{"formula": "rutile SnO2", "sg": "P42/mnm", "case": "nitrogen replacing oxygen adjacent to fluorine replacing oxygen, charge +1, spin 1/2, about C2v symmetry, nucleus: Sn with 5 O at 2.03 to 2.07 Å and 1 N at 2.15 Å, 2.15 Å from the atom with the most spin", "xc": "hybrid DFT (HSE06)", "remark": "the isotropic part lacks core polarization", "isotropic ¹¹⁹Sn hyperfine coupling a [MHz]": 244, "axial ¹¹⁹Sn hyperfine coupling b (A∥ = a + 2b) [MHz]": 8.45}
{"formula": "alpha-quartz SiO2", "sg": "P3221", "case": "Ge on Si's site next to Sn on Si's site, charge -1, spin 1/2, about C1 symmetry, nucleus: Sn with 4 O at 1.97 to 2.08 Å, part of the defect and with the most spin", "xc": "DD-PBE0 on HSE06 geometries", "remark": "a lower, rearranged state exists; the isotropic part lacks core polarization", "isotropic ¹¹⁹Sn hyperfine coupling a [MHz]": -13269, "axial ¹¹⁹Sn hyperfine coupling b (A∥ = a + 2b) [MHz]": -195}
{"formula": "wurtzite GaN", "case": "tin replacing gallium adjacent to cadmium replacing gallium, charge +1, spin 1/2, about Cs symmetry, nucleus: Sn with 4 N at 2.02 to 2.05 Å, part of the defect, 5.2 Å from the atom with the most spin", "xc": "r²SCAN on HSE06 geometries", "remark": "the isotropic part lacks core polarization", "isotropic ¹¹⁹Sn hyperfine coupling a [MHz]": 38.0, "axial ¹¹⁹Sn hyperfine coupling b (A∥ = a + 2b) [MHz]": -3.47}
{"formula": "wurtzite AlN", "sg": "P63mc", "case": "Sn on Al's site, charge 0, spin 1/2, about Cs symmetry, nucleus: Sn with 4 N at 2.10 to 2.16 Å, part of the defect and with the most spin", "xc": "PBEsol on HSE06 geometries", "remark": "this charge is never the stable one; the isotropic part lacks core polarization", "isotropic ¹¹⁹Sn hyperfine coupling a [MHz]": -9980, "axial ¹¹⁹Sn hyperfine coupling b (A∥ = a + 2b) [MHz]": -64.4}